First-principles data

[PBEsol] orthorhombic FeCo4Pt6Cu (No. 25): cell volume per atom = 13.1 Å³/atom
[PBEsol+D3] monoclinic MgZn7O8 (No. 8): theoretical widest gap in the density of states around EF = 1.136 eV, theoretical energy gap between occupied and unoccupied states = 1.136 eV
[vdW-DF3-opt2] tetragonal MgNi2Si2(100) surface (No. 139), thickness t = 11.4 Å (remark: doubtful: it includes the strain energy of another functional's geometry): surface energy per unit area = 1.53 J/m^2
[TPSS] orthorhombic CsNa2H3(010) surface (No. 71), thickness t = 9.5 Å: valence band maximum below the vacuum level = 4.11 eV
[r²SCAN+SOC] Nb4AlC3 (P63/mmc), Li substituting for Al, 25% Li: density of states N(E) averaged over approximately EF ± 0.4 eV = 0.314 states/eV per atom
[r2SCAN] HfTiC2 (P4/nmm), neutral C vacancy (next to 1 Hf and 5 Ti), 32-atom cell: average outward breathing displacement of the defect's nearest neighbours = 0.097 Å, maximum host-atom displacement = 0.110 Å
[TASK] 3R-AgAlO2, tellurium substituting for silver, dopant: Te, 25%: reflectivity R(λ = 589 nm) = 12.46 %, refractive index at 589 nm = 2.084, extinction coefficient at 589 nm = 0.106, refractive index at 193 nm = 1.831, extinction coefficient at 193 nm = 0.823
[r2SCAN] ZrNi2Cu (I4/mmm), (100) surface, 7.6 Å film: vacuum work function = 4.03 eV
[PBEsol] hexagonal Sc4As3Te (No. 194), bismuth substituting for arsenic (site 1 of 2), dopant: Bi, 16.7%: density of states N(E) averaged over approximately EF ± 0.4 eV = 0.378 states/eV per atom
[r²SCAN+SOC] orthorhombic Ti2Ta2Zn(100) surface (No. 69), thickness t = 6.9 Å: vacuum work function = 3.95 eV
[r2SCAN] orthorhombic Y2Pt (No. 62), zinc substituting for platinum, site fraction 1/8: a-axis length = 7.129 Å, unit cell dimension b = 4.818 Å, lattice parameter c = 8.833 Å, average distance from the impurity site to the 7 nearest atoms = 3.027 Å, lattice volume change on a per-atom basis = 0.423 %
[HSE06] tetragonal CaRh2GeP(100) surface (No. 107), thickness t = 10.1 Å: theoretical energy gap = 0.00 eV